Crystal  Case  Theory  Remark  Result
a-In-Ga-O (cation ratio In:Ga = 2:1)  Ga atom (neighbours O at 1.83, 1.85 and 1.88 Å; H at 1.60 Å; nearest metal Ga at 3.10 Å; 1.6 Å from the defect) at an O vacancy holding one H (charge 0; as H on metal; the missing O was bonded to 2 In and 2 Ga; nearest metals Ga at 1.9 Å, Ga at 2.1 Å, In at 2.2 Å, In at 2.6 Å and Ga at 3.4 Å)  HSE06 on r2SCAN geometries  a learned potential made the glass; it may ionize in a larger cell; this form is never the stable one in HSE06  s contribution to the local spin moment in the PAW sphere 0.019 electrons; atomic p spin population (PAW sphere) 0.024 electrons; d spin density integrated over the atom's PAW sphere 0.003 electrons
amorphous Ga₂O₃ (a-Ga₂O₃)  O atom (neighbours Ga at 1.81 Å (which has 3 O), Ga at 1.89 Å (4 O), Ga at 1.97 Å (6 O); 2.83 Å from the defect) at an O vacancy (charge 0; the missing O was bonded to 3 Ga; nearest metals Ga at 1.3 Å, Ga at 1.8 Å, Ga at 1.9 Å, Ga at 3.2 Å and Ga at 3.4 Å), broadening width 1 eV, energies corrected to reproduce the experimental peak in ZnO  r2SCAN with half a core hole  such values missed their lab check; a learned potential made the glass; includes a lasting rearrangement of the glass  E_onset (O K-edge, σ = 0.25 Mb) 533.02 eV; centroid energy of the O K-edge absorption spectrum between 528 and 548 eV 539.58 eV; 1st peak energy in O K-XANES (of 4 peaks) 535.0 eV; O K-edge absorption peak energy (2nd of 4 peaks) 538.3 eV; O K-edge XAS peak energy E_peak (3rd of 4) 542.5 eV; photon energy of the 4th of 4 absorption maxima at the oxygen K edge 546.8 eV